PET-OMAD, anharmonic (SCPH) (on a structure that the potential relaxed and DFT didn't) gives KCaF3 (R-3c) (temperature: 300) a lowest static frequency in the superlattice at 300 K by SCPH in a learned potential of 28 cm⁻¹, a static frequency of the softest mode that doubles the cell at 300 K by SCPH in a learned potential of 39 cm⁻¹, an anharmonicity σ at 300 K by SCPH in a learned potential of 0.35, a vibrational free energy at 300 K by SCPH in a learned potential of -16.6 meV per atom and a temperature from which it is stable by SCPH in a learned potential of 120 K.
PET-MAD, anharmonic (SCPH), on a structure that the potential relaxed and DFT didn't gives MgZnNF (Imma) (temperature: 300) a lowest static frequency in the superlattice at 300 K by SCPH in a learned potential of 59 cm⁻¹, a static frequency of the softest mode that doubles the cell at 300 K by SCPH in a learned potential of 81 cm⁻¹, an anharmonicity σ at 300 K by SCPH in a learned potential of 0.25, a vibrational free energy at 300 K by SCPH in a learned potential of 27.4 meV per atom and a temperature from which it is stable by SCPH in a learned potential of 0.0 K.
PET-MAD, anharmonic (SCPH), on a structure that the potential relaxed and DFT didn't predicts that Na2Sb(AsF6)F6 (P312) (temperature: 300) has a lowest static frequency in the superlattice at 300 K by SCPH in a learned potential of 30 cm⁻¹, a static frequency of the softest mode that doubles the cell at 300 K by SCPH in a learned potential of 30 cm⁻¹, a static frequency of the lowest optical mode at Γ, if it's polar, at 300 K by SCPH in a learned potential of 45 cm⁻¹, an anharmonicity σ, with zero-point motion, at 300 K by SCPH in a learned potential of 0.26, a vibrational free energy at 300 K by SCPH in a learned potential of 18.4 meV per atom and a temperature from which it is stable by SCPH in a learned potential of 0.0 K.
PET-OMAD, anharmonic (SCPH) (on a structure that the potential relaxed and DFT didn't) gives MgIn2 (I4/mmm) (temperature: 300) a lowest static frequency in the superlattice at 300 K by SCPH in a learned potential of 16 cm⁻¹, a static frequency of the softest mode that doubles the cell at 300 K by SCPH in a learned potential of 16 cm⁻¹, an anharmonicity σ at 300 K by SCPH in a learned potential of 0.39, a vibrational free energy at 300 K by SCPH in a learned potential of -68.3 meV per atom and a temperature from which it is stable by SCPH in a learned potential of 0.0 K.